Simulation summary

Compound  Case  Functional  Remark  Result
amorphous In-Ga-Zn-O (In:Ga:Zn = 2:3:1)  O atom (bonded to 1 In and 2 Ga; 2.58 Å from the defect) at interstitial H (charge -1; as H on metal; nearest metals In at 1.8 Å, Zn at 1.9 Å, Ga at 2.3 Å, In at 2.6 Å and In at 3.5 Å)  r²SCAN  not checked against measurements; a learned potential made the glass; usually not the lowest form at this charge; includes a lasting rearrangement of the glass; without the cell's charged background, about 0.2 eV higher per unit of positive charge; with the core hole its sign may differ  O 1s binding energy shift in the initial-state approximation, relative to the O mean in the pristine film 0.22 eV; initial-state contribution to the O 1s binding energy shift, referenced to the same atom with no defect present 0.44 eV
amorphous In-Ga-Zn-O (In:Ga:Zn = 2:1:2)  O atom (bonded to 2 In, 1 Ga and 1 Zn; 2.76 Å from the defect) at an O vacancy holding two H (charge 0; as two H on metals; the missing O was bonded to 2 In and 1 Zn; nearest metals Zn at 2.0 Å, In at 2.1 Å, Zn at 2.9 Å, In at 3.1 Å and Zn at 3.4 Å)  r²SCAN  not checked against measurements; a learned potential made the glass; includes a lasting rearrangement of the glass; with the core hole its sign may differ  O 1s binding energy shift in the initial-state approximation, relative to the O mean in the pristine film 0.23 eV; initial-state contribution to the O 1s binding energy shift, referenced to the same atom with no defect present -0.10 eV
amorphous In-Ga-Zn-O (In:Ga:Zn = 10:1:1)  O atom (bonded to 2 In and 1 Ga; 2.61 Å from the defect) at interstitial H (charge -1; as H on metal; nearest metals In at 1.8 Å, Zn at 2.2 Å, In at 2.8 Å, In at 3.2 Å and In at 3.2 Å)  r²SCAN  not checked against measurements; a learned potential made the glass; usually not the lowest form at this charge; includes a lasting rearrangement of the glass; without the cell's charged background, about 0.2 eV higher per unit of positive charge; with the core hole its sign may differ  O 1s binding energy shift in the initial-state approximation, relative to the O mean in the pristine film -0.47 eV; initial-state contribution to the O 1s binding energy shift, referenced to the same atom with no defect present -0.36 eV
amorphous In-Ga-Zn-O (In:Ga:Zn = 1:4:1)  O atom (bonded to 3 Ga; to 3 Ga and 1 Zn without the defect; 2.86 Å from the defect) at interstitial H (charge -1; as a hydroxyl; nearest metals Ga at 2.4 Å, Zn at 2.5 Å, Ga at 2.8 Å, In at 2.8 Å and Zn at 3.0 Å)  r²SCAN  not checked against measurements; a learned potential made the glass; metals trap two of the electrons, and in HSE06 such forms are almost never as stable as charge +1; without the cell's charged background, about 0.2 eV higher per unit of positive charge; with the core hole its sign may differ  O 1s binding energy shift in the initial-state approximation, relative to the O mean in the pristine film 0.02 eV; initial-state contribution to the O 1s binding energy shift, referenced to the same atom with no defect present -0.34 eV
amorphous gallium-zinc oxide (2:1 Ga:Zn)  O atom (bonded to 3 Ga and 1 Zn; 3.28 Å from the defect) at interstitial H (charge +1; as a hydroxyl; nearest metals Ga at 2.4 Å, Ga at 2.5 Å, Zn at 2.5 Å, Ga at 2.6 Å and Ga at 3.4 Å)  r²SCAN  not checked against measurements; a learned potential made the glass; includes a lasting rearrangement of the glass; without the cell's charged background, about 0.2 eV higher per unit of positive charge; with the core hole its sign may differ  O 1s binding energy shift in the initial-state approximation, relative to the O mean in the pristine film 0.12 eV; initial-state contribution to the O 1s binding energy shift, referenced to the same atom with no defect present 0.20 eV
amorphous gallium-zinc oxide (1:5 Ga:Zn)  O atom (bonded to 4 Zn; 3.84 Å from the defect) at interstitial H (charge +1; as a hydroxyl; nearest metals Zn at 2.3 Å, Zn at 2.5 Å, Zn at 2.5 Å, Zn at 2.6 Å and Zn at 2.7 Å)  r²SCAN  not checked against measurements; a learned potential made the glass; without the cell's charged background, about 0.2 eV higher per unit of positive charge; with the core hole its sign may differ  O 1s binding energy shift in the initial-state approximation, relative to the O mean in the pristine film -0.01 eV; initial-state contribution to the O 1s binding energy shift, referenced to the same atom with no defect present 0.11 eV
amorphous In-Zn oxide (In:Zn = 2:1)  O atom (of a hydroxyl; neighbours Zn at 2.00 Å (which has 4 O), In at 2.32 Å (6 O), In at 2.46 Å (6 O); H at 0.969 Å; 0.97 Å from the defect) at an O vacancy holding two H (charge +2; as one H on metal and a hydroxyl; the missing O was bonded to 1 In and 2 Zn; nearest metals Zn at 1.7 Å, In at 2.1 Å, Zn at 2.5 Å, In at 3.4 Å and In at 3.5 Å)  r²SCAN  not checked against measurements; a learned potential made the glass; without the cell's charged background, about 0.2 eV higher per unit of positive charge; with the core hole its sign may differ  O 1s binding energy shift in the initial-state approximation, relative to the O mean in the pristine film 1.30 eV; initial-state contribution to the O 1s binding energy shift, referenced to the same atom with no defect present 1.69 eV
amorphous InGaZnO4  O atom (bonded to 1 In, 1 Ga and 2 Zn; 3.60 Å from the defect) at an O vacancy (charge +2; the missing O was bonded to 1 In, 1 Ga and 2 Zn; nearest metals Zn at 2.2 Å, Zn at 2.4 Å, Ga at 2.5 Å, In at 2.6 Å and Ga at 3.5 Å)  r²SCAN  not checked against measurements; a learned potential made the glass; without the cell's charged background, about 0.2 eV higher per unit of positive charge; with the core hole its sign may differ  O 1s binding energy shift in the initial-state approximation, relative to the O mean in the pristine film 0.30 eV; initial-state contribution to the O 1s binding energy shift, referenced to the same atom with no defect present 0.07 eV
amorphous indium-zinc oxide (1:3 In:Zn)  O atom (bonded to 1 In and 3 Zn; 2.85 Å from the defect) at an O vacancy with one H 3.7 Å away (charge -1; as H on metal; the missing O was bonded to 4 Zn; the metals nearest to the vacant site are Zn at 1.3 Å, Zn at 1.7 Å, Zn at 1.7 Å, Zn at 2.8 Å and In at 3.3 Å)  r²SCAN  not checked against measurements; a learned potential made the glass; it may ionize in a larger cell; metals trap two of the electrons, and in HSE06 such forms are almost never as stable as charge +1; includes a lasting rearrangement of the glass; without the cell's charged background, about 0.2 eV higher per unit of positive charge; with the core hole its sign may differ  O 1s binding energy shift in the initial-state approximation, relative to the O mean in the pristine film 0.07 eV; initial-state contribution to the O 1s binding energy shift, referenced to the same atom with no defect present -0.10 eV
amorphous Ga-Zn oxide (Ga:Zn = 1:1)  O atom (bonded to 1 Ga and 3 Zn; 3.91 Å from the defect) at an O vacancy holding one H (charge -1; as H on metal; the missing O was bonded to 2 Ga and 1 Zn; nearest metals Ga at 1.4 Å, Ga at 2.0 Å, Zn at 2.0 Å, Ga at 3.3 Å and Ga at 3.5 Å)  r²SCAN  not checked against measurements; a learned potential made the glass; metals trap two of the electrons; includes a lasting rearrangement of the glass; without the cell's charged background, about 0.2 eV higher per unit of positive charge; with the core hole its sign may differ  O 1s binding energy shift in the initial-state approximation, relative to the O mean in the pristine film 0.47 eV; initial-state contribution to the O 1s binding energy shift, referenced to the same atom with no defect present -0.13 eV
amorphous indium-zinc oxide (1:5 In:Zn)  O atom (bonded to 1 In and 3 Zn; 2.96 Å from the defect) at an O vacancy with one H 4.0 Å away (charge -1; as H on metal; the missing O was bonded to 4 Zn; the metals nearest to the vacant site are In at 1.9 Å, Zn at 2.0 Å, Zn at 2.0 Å, Zn at 2.0 Å and In at 3.2 Å)  r²SCAN  not checked against measurements; a learned potential made the glass; it may ionize in a larger cell; metals trap two of the electrons, and in HSE06 such forms are almost never as stable as charge +1; without the cell's charged background, about 0.2 eV higher per unit of positive charge; with the core hole its sign may differ  O 1s binding energy shift in the initial-state approximation, relative to the O mean in the pristine film -0.04 eV; initial-state contribution to the O 1s binding energy shift, referenced to the same atom with no defect present -0.25 eV
amorphous In-Ga-Zn-O (In:Ga:Zn = 1:3:6)  O atom (bonded to 2 In, 1 Ga and 1 Zn; 3.85 Å from the defect) at interstitial H (charge -1; as H on metal; nearest metals Zn at 1.6 Å, Zn at 1.8 Å, Ga at 2.5 Å, Zn at 3.1 Å and In at 3.2 Å)  r²SCAN  not checked against measurements; a learned potential made the glass; usually not the lowest form at this charge; without the cell's charged background, about 0.2 eV higher per unit of positive charge; with the core hole its sign may differ  O 1s binding energy shift in the initial-state approximation, relative to the O mean in the pristine film 0.02 eV; initial-state contribution to the O 1s binding energy shift, referenced to the same atom with no defect present 0.06 eV
amorphous In-Ga-Zn-O (In:Ga:Zn = 2:1:1)  O atom (bonded to 1 In and 2 Ga; 3.16 Å from the defect) at an O vacancy holding one H (charge -1; as H on metal; the missing O was bonded to 3 In and 1 Zn; nearest metals Zn at 1.7 Å, In at 1.9 Å, In at 2.0 Å, In at 2.4 Å and Ga at 3.7 Å)  r²SCAN  not checked against measurements; a learned potential made the glass; it may ionize in a larger cell; metals trap two of the electrons, and in HSE06 such forms are almost never as stable as charge +1; without the cell's charged background, about 0.2 eV higher per unit of positive charge; with the core hole its sign may differ  O 1s binding energy shift in the initial-state approximation, relative to the O mean in the pristine film -0.32 eV; initial-state contribution to the O 1s binding energy shift, referenced to the same atom with no defect present -0.21 eV
amorphous In-Ga-Zn-O (In:Ga:Zn = 1:2:1)  O atom (bonded to 1 Ga and 3 Zn; 3.76 Å from the defect) at interstitial H (charge -1; as H on metal; nearest metals Ga at 1.6 Å, Zn at 2.1 Å, In at 2.8 Å, Zn at 3.0 Å and Zn at 3.2 Å)  r²SCAN  not checked against measurements; a learned potential made the glass; usually not the lowest form at this charge; without the cell's charged background, about 0.2 eV higher per unit of positive charge; with the core hole its sign may differ  O 1s binding energy shift in the initial-state approximation, relative to the O mean in the pristine film 0.20 eV; initial-state contribution to the O 1s binding energy shift, referenced to the same atom with no defect present -0.12 eV
amorphous In-Ga-Zn-O (In:Ga:Zn = 4:1:1)  O atom (bonded to 1 In, 1 Ga and 1 Zn; 3.92 Å from the defect) at an O vacancy (charge 0; the missing O was bonded to 2 In, 1 Ga and 1 Zn; nearest metals Zn at 1.7 Å, Ga at 2.0 Å, In at 2.4 Å, In at 2.6 Å and Ga at 3.2 Å)  r²SCAN  not checked against measurements; a learned potential made the glass; with the core hole its sign may differ  O 1s binding energy shift in the initial-state approximation, relative to the O mean in the pristine film -0.20 eV; initial-state contribution to the O 1s binding energy shift, referenced to the same atom with no defect present -0.05 eV
amorphous In-Ga oxide (In:Ga = 1:1)  O atom (bonded to 3 In and 1 Ga; to 2 In and 1 Ga without the defect; 2.74 Å from the defect) at an O vacancy holding two H (charge 0; as two H on metals; the missing O was bonded to 3 Ga; nearest metals Ga at 1.6 Å, Ga at 2.1 Å, Ga at 2.4 Å, In at 3.3 Å and Ga at 3.4 Å)  r²SCAN  not checked against measurements; a learned potential made the glass; includes a lasting rearrangement of the glass; with the core hole its sign may differ  O 1s binding energy shift in the initial-state approximation, relative to the O mean in the pristine film -0.01 eV; initial-state contribution to the O 1s binding energy shift, referenced to the same atom with no defect present 0.35 eV
amorphous indium-zinc oxide (1:2 In:Zn)  O atom (bonded to 2 In and 2 Zn; 3.70 Å from the defect) at interstitial H (charge +1; as a hydroxyl; nearest metals Zn at 2.4 Å, Zn at 2.4 Å, Zn at 2.5 Å, Zn at 2.6 Å and In at 2.8 Å)  r²SCAN  not checked against measurements; a learned potential made the glass; without the cell's charged background, about 0.2 eV higher per unit of positive charge; with the core hole its sign may differ  O 1s binding energy shift in the initial-state approximation, relative to the O mean in the pristine film -0.15 eV; initial-state contribution to the O 1s binding energy shift, referenced to the same atom with no defect present -0.03 eV
amorphous In-Zn oxide (In:Zn = 1:1)  O atom (bonded to 2 In and 2 Zn; 3.13 Å from the defect) at an O vacancy (charge 0; the missing O was bonded to 4 In; nearest metals In at 1.4 Å, In at 2.0 Å, In at 2.4 Å, In at 2.5 Å and Zn at 3.3 Å)  r²SCAN  not checked against measurements; a learned potential made the glass; with the core hole its sign may differ  O 1s binding energy shift in the initial-state approximation, relative to the O mean in the pristine film -0.12 eV; initial-state contribution to the O 1s binding energy shift, referenced to the same atom with no defect present -0.12 eV
amorphous indium-zinc oxide (5:1 In:Zn)  O atom (bonded to 4 In; 2.80 Å from the defect) at interstitial H (charge +1; as a hydroxyl; nearest metals Zn at 2.4 Å, In at 2.6 Å, In at 2.7 Å, In at 2.8 Å and Zn at 2.8 Å)  r²SCAN  not checked against measurements; a learned potential made the glass; without the cell's charged background, about 0.2 eV higher per unit of positive charge; with the core hole its sign may differ  O 1s binding energy shift in the initial-state approximation, relative to the O mean in the pristine film 0.05 eV; initial-state contribution to the O 1s binding energy shift, referenced to the same atom with no defect present 0.02 eV
amorphous In-Ga oxide (In:Ga = 1:5)  O atom (bonded to 2 In and 1 Ga; 3.89 Å from the defect) at interstitial H (charge +1; as a hydroxyl; nearest metals Ga at 2.4 Å, Ga at 2.5 Å, Ga at 2.6 Å, Ga at 2.8 Å and Ga at 3.1 Å)  r²SCAN  not checked against measurements; a learned potential made the glass; includes a lasting rearrangement of the glass; without the cell's charged background, about 0.2 eV higher per unit of positive charge; with the core hole its sign may differ  O 1s binding energy shift in the initial-state approximation, relative to the O mean in the pristine film -0.60 eV; initial-state contribution to the O 1s binding energy shift, referenced to the same atom with no defect present -0.07 eV
amorphous In-Ga oxide (In:Ga = 1:2)  O atom (bonded to 1 In and 2 Ga; 1.86 Å from the defect) at interstitial H (charge -1; as a hydroxyl; nearest metals Ga at 2.4 Å, Ga at 2.5 Å, Ga at 2.7 Å, Ga at 2.8 Å and In at 3.2 Å)  r²SCAN  not checked against measurements; a learned potential made the glass; it may ionize in a larger cell; metals trap two of the electrons, and in HSE06 such forms are almost never as stable as charge +1; without the cell's charged background, about 0.2 eV higher per unit of positive charge; with the core hole its sign may differ  O 1s binding energy shift in the initial-state approximation, relative to the O mean in the pristine film -0.55 eV; initial-state contribution to the O 1s binding energy shift, referenced to the same atom with no defect present 0.31 eV
amorphous In2O3  O atom (bonded to 4 In; 3.10 Å from the defect) at an O vacancy holding one H (charge +1; as H on metal; the missing O was bonded to 4 In; nearest metals In at 2.0 Å, In at 2.1 Å, In at 2.2 Å, In at 2.9 Å and In at 3.5 Å)  r²SCAN  not checked against measurements; a learned potential made the glass; without the cell's charged background, about 0.2 eV higher per unit of positive charge; with the core hole its sign may differ  O 1s binding energy shift in the initial-state approximation, relative to the O mean in the pristine film 0.21 eV; initial-state contribution to the O 1s binding energy shift, referenced to the same atom with no defect present -0.01 eV
amorphous indium-gallium oxide (2:1 In:Ga)  O atom (bonded to 3 In; 3.95 Å from the defect) at an O vacancy (charge 0; the missing O was bonded to 2 In and 1 Ga; nearest metals Ga at 1.6 Å, In at 2.0 Å, In at 2.6 Å, In at 3.1 Å and In at 3.4 Å)  r²SCAN  not checked against measurements; a learned potential made the glass; with the core hole its sign may differ  O 1s binding energy shift in the initial-state approximation, relative to the O mean in the pristine film -0.55 eV; initial-state contribution to the O 1s binding energy shift, referenced to the same atom with no defect present 0.15 eV
amorphous In-Ga-Zn oxide (In:Ga:Zn = 2:1:3)  O atom (neighbours Zn at 1.93 Å (which has 4 O), Zn at 1.95 Å (4 O), Zn at 2.00 Å (4 O), In at 2.22 Å (5 O)), defect-free, quenched sample 5  r²SCAN  not checked against measurements; a learned potential made the glass  O 1s binding energy shift in the initial-state approximation, relative to the O mean in the pristine film -0.16 eV
amorphous In-Ga-Zn-O (In:Ga:Zn = 1:3:2)  O atom (bonded to 3 Ga; 3.04 Å from the defect) at an O vacancy (charge +2; the missing O was bonded to 3 Ga; nearest metals Ga at 1.9 Å, Ga at 2.1 Å, Ga at 2.4 Å, Ga at 3.3 Å and Ga at 3.3 Å)  r²SCAN  not checked against measurements; a learned potential made the glass; includes a lasting rearrangement of the glass; without the cell's charged background, about 0.2 eV higher per unit of positive charge; with the core hole its sign may differ  O 1s binding energy shift in the initial-state approximation, relative to the O mean in the pristine film 0.02 eV; initial-state contribution to the O 1s binding energy shift, referenced to the same atom with no defect present -0.10 eV
amorphous indium-gallium oxide (3:1 In:Ga)  O atom (bonded to 3 In; to 4 In without the defect; 2.40 Å from the defect) at an O vacancy holding one H (charge -1; as H on metal; the missing O was bonded to 4 In; nearest metals In at 1.7 Å, In at 2.3 Å, In at 2.4 Å, In at 2.7 Å and In at 3.2 Å)  r²SCAN  not checked against measurements; a learned potential made the glass; it may ionize in a larger cell; metals trap two of the electrons, and in HSE06 such forms are almost never as stable as charge +1; without the cell's charged background, about 0.2 eV higher per unit of positive charge; with the core hole its sign may differ  O 1s binding energy shift in the initial-state approximation, relative to the O mean in the pristine film -0.60 eV; initial-state contribution to the O 1s binding energy shift, referenced to the same atom with no defect present -0.14 eV
amorphous In-Ga-Zn-O (In:Ga:Zn = 5:1:6)  O atom (of a hydroxyl; neighbours Zn at 2.04 Å (which has 4 O), Zn at 2.22 Å (5 O), In at 2.52 Å (6 O); H at 0.970 Å; 0.97 Å from the defect) at interstitial H (charge +1; as a hydroxyl; nearest metals Zn at 2.4 Å, Ga at 2.6 Å, Zn at 2.6 Å, Zn at 2.7 Å and In at 2.8 Å)  r²SCAN  not checked against measurements; a learned potential made the glass; without the cell's charged background, about 0.2 eV higher per unit of positive charge; with the core hole its sign may differ  O 1s binding energy shift in the initial-state approximation, relative to the O mean in the pristine film 0.79 eV; initial-state contribution to the O 1s binding energy shift, referenced to the same atom with no defect present 1.41 eV
a-Ga₂O₃  O atom (bonded to 3 Ga; 2.97 Å from the defect) at an O vacancy (charge +2; the missing O was bonded to 3 Ga; nearest metals Ga at 2.4 Å, Ga at 2.7 Å, Ga at 2.8 Å, Ga at 3.0 Å and Ga at 3.0 Å)  r²SCAN  not checked against measurements; a learned potential made the glass; without the cell's charged background, about 0.2 eV higher per unit of positive charge; with the core hole its sign may differ  O 1s binding energy shift in the initial-state approximation, relative to the O mean in the pristine film -0.33 eV; initial-state contribution to the O 1s binding energy shift, referenced to the same atom with no defect present 0.01 eV
amorphous In-Ga-Zn-O (In:Ga:Zn = 3:2:1)  O atom (bonded to 2 In and 1 Ga; 3.44 Å from the defect) at an O vacancy (charge 0; the missing O was bonded to 1 In, 1 Ga and 1 Zn; nearest metals In at 1.8 Å, Ga at 2.5 Å, Zn at 2.6 Å, Zn at 2.7 Å and In at 3.3 Å)  r²SCAN  not checked against measurements; a learned potential made the glass; it may ionize in a larger cell; with the core hole its sign may differ  O 1s binding energy shift in the initial-state approximation, relative to the O mean in the pristine film 0.07 eV; initial-state contribution to the O 1s binding energy shift, referenced to the same atom with no defect present 0.05 eV
amorphous In-Ga-Zn oxide (In:Ga:Zn = 1:1:2)  O atom (bonded to 2 In and 1 Ga; 2.42 Å from the defect) at interstitial H (charge -1; as a hydroxyl; nearest metals Zn at 2.4 Å, In at 2.6 Å, In at 2.7 Å, Ga at 2.9 Å and Zn at 2.9 Å)  r²SCAN  not checked against measurements; a learned potential made the glass; it may ionize in a larger cell; metals trap two of the electrons, and in HSE06 such forms are almost never as stable as charge +1; includes a lasting rearrangement of the glass; without the cell's charged background, about 0.2 eV higher per unit of positive charge; with the core hole its sign may differ  O 1s binding energy shift in the initial-state approximation, relative to the O mean in the pristine film -0.10 eV; initial-state contribution to the O 1s binding energy shift, referenced to the same atom with no defect present 0.11 eV